Calculated properties

La2Bi (I4/mmm, No. 139) by r²SCAN+rVV10 => percentage change in lattice constant a for a volume change of 1% 0.40, per cent change in c-axis length for a unit-cell volume change of 1 per cent 0.19
Cu2CdSiSe2S2 (C2), Cu 2p3/2 core level by HSE06 => binding energy below the valence band edge 929.51 eV
HfS2 (Fd-3m, No. 227), CB electrons by r²SCAN + SOC (remark: The undoped crystal's own electrons and holes change the coefficient by 10 μV/K or more up to 10¹⁸ per cm³ at 900 K, and the second set's often at heavier doping and lower temperature too. Those values hang on the gap, and on giving electrons and holes the same relaxation time. r2SCAN usually makes a gap too narrow. HSE06 gives these bands a gap of 1.37 eV) => Seebeck coefficient α for a doping density of 1e+18/cm³ at 900 K -492 μV K⁻¹, Seebeck coefficient α for a doping density of 1e+19/cm³ at 900 K -378 μV K⁻¹, Seebeck coefficient α for a doping density of 1e+20/cm³ at 900 K -195 μV K⁻¹, Seebeck coefficient α for a doping density of 1e+21/cm³ at 900 K -73 μV K⁻¹
Sr3GeO5 (P-43m, No. 215) by r²SCAN => powder SHG coefficient 3.02 pm/V, max. d_SHG (all polarizations parallel) 4.13 pm/V, refractive index n 1.792, Miller's delta 0.279 pm/V